{"compound": "Ag₄Ni", "space_group": "C2/m", "method": "DFT-PBEsol", "average DOS within approximately ±0.4 eV of the Fermi level [states/eV per atom]": 0.525}
{"compound": "Mo6CaS8", "space_group": "R-3", "system": "-0.8% uniaxial strain along [0001]", "method": "revTPSS", "remark": "doubtful", "average DOS within approximately ±0.4 eV of the Fermi level [states/eV per atom]": 0.450}
{"compound": "Nb₂CN", "space_group": "Fd3̄m", "method": "DFT-PBEsol", "average DOS within approximately ±0.4 eV of the Fermi level [states/eV per atom]": 0.360}
{"compound": "CoLaS₃", "space_group": "R3m", "system": "at 4.5 GPa", "method": "DFT-PBE", "remark": "doubtful", "average DOS within approximately ±0.4 eV of the Fermi level [states/eV per atom]": 0.663}
{"compound": "AlBAs2", "space_group": "P-62m", "method": "rev-vdW-DF2", "average DOS within approximately ±0.4 eV of the Fermi level [states/eV per atom]": 0.127}
{"compound": "Zr₄Hf₃C₂N₅", "space_group": "I4mm", "system": "+1.6% biaxial strain in the (001) plane", "method": "DFT-PBEsol", "average DOS within approximately ±0.4 eV of the Fermi level [states/eV per atom]": 0.269, "strain energy [meV per atom]": 11.03, "average in-plane normal stress (+ tensile, − compressive) [GPa]": 9.294}
{"compound": "Chevrel-phase Mo₆LiSe₈", "system": "-4.5% biaxial strain in the (0001) plane", "method": "DFT-PBEsol", "average DOS within approximately ±0.4 eV of the Fermi level [states/eV per atom]": 0.499, "strain energy [meV per atom]": 25.16, "average in-plane normal stress (+ tensile, − compressive) [GPa]": -4.585}
{"compound": "Hf₃ZrSi₄", "space_group": "Pc", "method": "DFT-PBEsol", "average DOS within approximately ±0.4 eV of the Fermi level [states/eV per atom]": 0.276, "E_rel (reference: Cmc21 ordering, 40% unlike pairs) [meV per atom]": -0.022}